compound	functional	remark	Δ$_r$E for separately adsorbed species [eV]
loss of one H atom from adsorbed TiHCl$_3$ to the surface, forming TiCl$_3$* and H*, on Al-terminated Al$_3$Ti(110)	RPBE//rev-vdW-DF2	this method puts whole depositions too far uphill	0.39